Formula & Symmetry & Functional & Bulk modulus B$_{0}$ [GPa] \\
\hline
LiTiRhSn & F-43m & optPBE-vdW & 125 \\